Simulation summary

- ordered GaP$_{0.8}$As$_{0.2}$ in I$\bar{4}$m2: GGA-PBEsol lowest optical phonon frequency at Γ (imaginary shown as negative) 68.22 cm^-1, mean clamped-ion dielectric constant 11.15, average κ$_L$ at 300 K 41.09 W/mK, phonon thermal conductivity κ$_{ph}$ in the plane normal to c at 300 K 46.74 W/mK, mean κ$_{lat}$ of the monoisotopic crystal at T = 300 K 42.75 W/mK, zero-frequency electronic refractive index (directional average) 3.340
- NbSnS2Se2 in P-3m1: r2SCAN+D3(BJ) lowest optical phonon frequency at Γ (imaginary shown as negative) 28.98 cm^-1
- BaYSe$_2$F in P4/mmm: r2SCAN+D3(BJ) lowest optical phonon frequency at Γ (imaginary shown as negative) 46.25 cm^-1, mean clamped-ion dielectric constant 5.056, zero-frequency electronic refractive index (directional average) 2.249, birefringence n$_∥$ − n$_⊥$ relative to the optic axis -0.318
- Cu2InGaS4 in I-4: r²SCAN lowest optical phonon frequency at Γ (imaginary shown as negative) 75.94 cm^-1
- Ca2MgF6 in I4/mmm: WC lowest optical phonon frequency at Γ (imaginary shown as negative) -56.49 cm^-1
- α-B in R-3m, -1.2% biaxial strain in the (0001) plane: r²SCAN lowest optical phonon frequency at Γ (imaginary shown as negative) 490.0 cm^-1, mean clamped-ion dielectric constant 9.063, zero-frequency electronic refractive index (directional average) 3.010; vs experimental value: unstrained B (beta-rhombohedral, R-3m): electronic permittivity = 8.4 (polycrystal, short-wavelength side of the 21 um absorption band); unstrained B (β-rhombohedral, R-3m): refractive index = 3.3 (at 500 nm)
- TaFe$_2$Rh intermetallic in I4/mmm: HSEsol (remark: doubtful: it relaxed to a cell whose proportions differ from the given one's by over 8%) lowest optical phonon frequency at Γ (imaginary shown as negative) 120.6 cm^-1
- monoclinic WO3 in P21/c: PET-OMat-S (machine-learned potential) (remark: doubtful) lowest optical phonon frequency at Γ (imaginary shown as negative) -85.01 cm^-1